Within LDA, MgSbSeSI [C2/m, no. 12] is found to have a formation enthalpy of -0.9 eV atom⁻¹.
Within PBEsol, PtMgP [P6̄m2, no. 187] is found to have a formation enthalpy of -0.7 eV atom⁻¹.
Within r2SCAN+D3(BJ)-ATM, YScO3 [R32] is found to have a formation enthalpy of -3.8 eV atom⁻¹.
Within r2SCAN, RhNaKRbH₆ [P3m1, no. 156] is found to have a formation enthalpy of -0.4 eV atom⁻¹.
Within SCAN+rVV10, PbFCl-type LaSeF [P4/nmm] is found to have a formation enthalpy of -3.4 eV atom⁻¹.
Si₇C [Cm, no. 8] was studied in r2SCAN, where its formation enthalpy equals 0.2 eV atom⁻¹.
In the lab, NbO2 (I41/a) shows a formation enthalpy of -194 kcal/mol (298 K). Within optB86b-vdW, NbO₂ (niobium(IV) oxide) [P6₃/mmc, no. 194] (remark: doubtful: it includes the strain energy of another functional's geometry) is found to have a formation enthalpy of -2.5 eV atom⁻¹.
Within r2SCAN, TaS (tantalum monosulfide) [P6₃/mmc, no. 194] is found to have a formation enthalpy of -0.8 eV atom⁻¹.
Ag₂CaO₄ [I4₁/a, no. 88] was studied in PBEsol, where its formation enthalpy equals -1.1 eV atom⁻¹.
Within r2SCAN, ZrRb₂ClI₄Br [I4mm, no. 107] is found to have a formation enthalpy of -1.8 eV atom⁻¹.
Within r2SCAN+SOC, Sc4GaPS2 [P2/m] is found to have a formation enthalpy of -1.7 eV atom⁻¹.
Within r2SCAN, Au₂B [P6₃/mmc, no. 194] is found to have a formation enthalpy of 0.5 eV atom⁻¹.
Within PET-OMat-S (machine-learned potential), Ga₂Pb₆Ca₃Sr [R3m, no. 160] is found to have a formation enthalpy of -0.3 eV atom⁻¹.
Within LDA, Ga3AlP2Bi2 [Amm2] (remark: doubtful: it includes the strain energy of another functional's geometry) is found to have a formation enthalpy of -0.1 eV atom⁻¹.
Within r2SCAN, CsIrSe2 [R3m] is found to have a formation enthalpy of -0.7 eV atom⁻¹.
Within PBEsol, Pd₂ScSb [I4/mmm, no. 139] is found to have a formation enthalpy of -0.9 eV atom⁻¹.
InCsS₂ [I4/mcm, no. 140] was studied in PET-OMAD-S (machine-learned potential), where its formation enthalpy equals -0.9 eV atom⁻¹.
V₄C₃ [Cmmm, no. 65] was studied in LDA (remark: doubtful: it includes the strain energy of another functional's geometry), where its formation enthalpy equals -0.6 eV atom⁻¹.
Li₂HF [C2/m, no. 12] was studied in LDA, where its formation enthalpy equals -1.8 eV atom⁻¹.
Within SevenNet-l3i5 (machine-learned potential), Cs2La2ZnCdTe6 [Amm2] is found to have a formation enthalpy of -1.2 eV atom⁻¹.
chalcopyrite AIS [I4̄2d, no. 122] was studied in r2SCAN, where its formation enthalpy equals -0.6 eV atom⁻¹.
Within AM05, In₂AlSe₂P₂ [C2/m, no. 12] (remark: doubtful: it includes the strain energy of another functional's geometry) is found to have a formation enthalpy of -0.2 eV atom⁻¹.
ZrYSb₂ [R3̄m, no. 166] was studied in r2SCAN, where its formation enthalpy equals -1.1 eV atom⁻¹.
Within BEEF-vdW, Hg4SeS2Te [Pm] is found to have a formation enthalpy of 0.0 eV atom⁻¹.
Sc₃In₂P₄N [Cm, no. 8] was studied in r2SCAN+D3(BJ), where its formation enthalpy equals -1.0 eV atom⁻¹.
Within r2SCAN, Hg2Zn3CdSe6 [P1] is found to have a formation enthalpy of -0.6 eV atom⁻¹.
Zn₄Au₂Rh [I4/mmm, no. 139] was studied in r2SCAN, where its formation enthalpy equals -0.3 eV atom⁻¹.
Cs₂RbP [Fm3̄m, no. 225] was studied in HSE06, where its formation enthalpy equals -0.1 eV atom⁻¹.
Hf₃SSe₂Te₃ [P3m1, no. 156] was studied in rVV10, where its formation enthalpy equals -1.1 eV atom⁻¹.
BiKF₄ [I4₁/amd, no. 141] was studied in r2SCAN, where its formation enthalpy equals -2.8 eV atom⁻¹.
Within r2SCAN, Hg₃STe₂ [Cmc2₁, no. 36] is found to have a formation enthalpy of -0.2 eV atom⁻¹.
Al₄Ru₅IrMo₂ [I4/mmm, no. 139] was studied in HSE06, where its formation enthalpy equals -0.7 eV atom⁻¹.